PBE0-D3(BJ)//ωB97X-D3(BJ) gives the gas-phase dissociative ionization e⁻ + SnCl3(dmae) → SnCl2(dmae)⁺ + Cl + 2 e⁻ (dmae: 2-dimethylaminoethoxo) (remark: not checked against measurements) a thermodynamic threshold energy at 0 K of 10.04 eV.
ωB97M-V//ωB97X-D3(BJ) gives the gas-phase ion-pair formation e⁻ + ZnMe(NMe2) → ZnMe⁺ + NMe2⁻ + e⁻ (remark: not checked against measurements) a thermodynamic threshold energy at 0 K of 9.73 eV.
CCSD(T)//ωB97X-D3(BJ) gives the gas-phase ion-pair formation e⁻ + CF2BrCF2Br → CF2BrCFBr⁺ + F⁻ + e⁻ (parent molecule: 1,2-dibromotetrafluoroethane) (remark: not checked against measurements) a thermodynamic threshold energy at 0 K of 10.04 eV.
r2SCAN-D4//ωB97X-D3(BJ) predicts that the gas-phase dissociative electron attachment e⁻ + Mg(SiH3)Cl → MgCl + SiH3⁻ (remark: not checked against measurements) has a thermodynamic threshold energy at 0 K of 1.05 eV.
r2SCAN-D4//ωB97X-D3(BJ) predicts that the gas-phase dissociative ionization e⁻ + InMe2(Me-amd) → InMe(Me-amd)⁺ + CH3 + 2 e⁻ (Me-amd: N,N'-dimethylacetamidinato) (remark: not checked against measurements) has a thermodynamic threshold energy at 0 K of 8.00 eV.
r2SCAN-D4//ωB97X-D3(BJ) predicts that the dissociative attachment process e + SnBrI2 → Br + SnI2⁻ in the gas phase (remark: not checked against measurements) has a thermodynamic threshold energy at 0 K of -0.16 eV.
ωB97M-V//ωB97X-D3(BJ) gives the appearance of O⁺ from gaseous OAc under electron impact (co-products: CH3CO + 2 e⁻) (parent molecule: the neutral radical of the acetato ligand) (remark: not checked against measurements) a thermodynamic threshold energy at 0 K of 18.16 eV.
B2GP-PLYP-D3(BJ)//ωB97X-D3(BJ) gives the gas-phase ion-pair formation e⁻ + SnMe(SiH3) → SnMe⁺ + SiH3⁻ + e⁻ (remark: not checked against measurements) a thermodynamic threshold energy at 0 K of 7.68 eV.
r2SCAN-D4//ωB97X-D3(BJ) gives the gas-phase dissociative electron attachment e⁻ + Nb(NtBu)Br → NbBr + NtBu⁻ (remark: not checked against measurements) a thermodynamic threshold energy at 0 K of 5.01 eV.
CCSD(T)//ωB97X-D3(BJ) gives the polar dissociation of an isolated LuH3 molecule to LuH2⁺ and H⁻ by electron impact (remark: not checked against measurements) a thermodynamic threshold energy at 0 K of 8.75 eV.
ωB97M-V//ωB97X-D3(BJ) predicts that the dissociation of an isolated HfF2(NH2) molecule into HfF(NH2) and F⁻ upon capture of a free electron (remark: not checked against measurements; the spin-orbit correction may lower a closed shell slightly too much) has a thermodynamic threshold energy at 0 K of 3.31 eV.
ωB97M-V//ωB97X-D3(BJ) gives the reaction MnH(CO)(g) + e⁻ → Mn(CO)⁺(g) + H(g) + 2e⁻ (remark: not checked against measurements) a thermodynamic threshold energy at 0 K of 9.26 eV.